{"compound": "AgCuZn₂", "space_group": "Imma", "method": "r2SCAN", "remark": "doubtful: the cell and its end members may not have kept one structure", "mixing enthalpy with respect to Fd3̄m ZnAg and Fd3̄m ZnCu [meV atom⁻¹]": 36.25}
{"compound": "AlB2-type TaB₂", "space_group": "P6/mmm", "method": "optB88-vdW", "mean density of states in a window of roughly ±0.4 eV centred on E_F [states/eV per atom]": 0.346}
{"compound": "1T-TaS₂", "system": "vanadium-on-Ta substitution, substitution level 1/9", "method": "r2SCAN", "remark": "doubtful: it includes the strain energy of another functional's geometry", "energy of substitution [eV]": -0.25}
{"compound": "TlNaS₃", "space_group": "Cm", "system": "As-on-S substitution (As_S) (next to 2 S), substitution level 1/18", "method": "HSE06", "remark": "doubtful: it includes the strain energy of another functional's geometry", "energy of substitution [eV]": 0.07}
{"compound": "Ga₃In₃SSe₅", "space_group": "Cm", "system": "nanosheet, 1L", "method": "HISS", "calculated band gap [eV]": 2.76}
{"compound": "AlInSe₂", "space_group": "Cc", "system": "neutral vacant In site (Va_In), 32-site supercell, all Δμ = 0 relative to the elemental phases", "method": "MACE-MPA-0 (machine-learned potential)", "formation energy E_f [eV]": 0.09}
{"compound": "RhCuNb₁₀", "space_group": "C2/m", "method": "HISS+SOC", "calculated band gap [eV]": 0.00}
{"compound": "YWN2", "space_group": "Pnma", "method": "MACE-MPA-0 (machine-learned potential)", "ΔH_f [eV atom⁻¹]": -1.13}